Simulation summary

| crystal | symmetry | functional | remark | result |
|---|---|---|---|---|
| Al$_{5}$Sc$_{3}$O$_{12}$ | Ia-3d | derived from DFT (r2SCAN) | - | band gap of the r2SCAN starting point for G0W0 4.53 eV |
| Mo$_{2}$TaTi$_{2}$ | R-3m | r2SCAN+rVV10 | the magnetic order is undecided | net magnetic moment μ 0.04 Bohr magnetons per atom |
| Ca$_{3}$SbN | Pm-3m | diffusion Monte Carlo on cohesion (with LDA's fixed nodes, against r2SCAN+rVV10) | - | diffusion Monte Carlo correction to the cohesive energy -0.34 eV atom⁻¹ |
| Rb$_{3}$BAs$_{2}$ (001) | C2/c | r2SCAN | - | E$_{surf}$ 0.24 J m-2 |
| Ni$_{4}$ThDy | Pmmm | r2SCAN | - | ΔE$_{f}$ -0.37 eV atom⁻¹ |
| rhombohedral Ni$_{7}$La$_{2}$ | - | r2SCAN | - | elastic shear modulus 47 GPa; modulus of elasticity in tension 127 GPa |
| Ga$_{6}$Fe$_{6}$Ca (010) | Immm | r2SCAN | - | E$_{surf}$ 1.40 J m-2 |
| YSb$_{3}$Te$_{6}$ | P2$_{1}$/m | r2SCAN+rVV10 | - | ΔE$_{f}$ -0.48 eV atom⁻¹ |
| In$_{4}$Fe$_{8}$Y | I4/mmm | r2SCAN | - | density 7.84 g/cc; ΔE vs. competing phases 187 meV atom⁻¹; atomisation energy per atom 3.90 eV atom⁻¹; total density of states (TDOS) at E$_{F}$ 0.49 per eV per atom |
| NiBaGe$_{3}$ | I4mm | r2SCAN | - | mean atomic volume 20.3 Å³/atom |
| strontium hydroxide fluoride | P2$_{1}$/m | r2SCAN | - | net magnetic moment μ 0.00 Bohr magnetons per atom |
| K$_{6}$Li$_{2}$MnMo$_{6}$O$_{24}$·12H$_{2}$O | R-3m | r2SCAN+U+rVV10 | the magnetic order is undecided | net magnetic moment μ 0.04 Bohr magnetons per atom |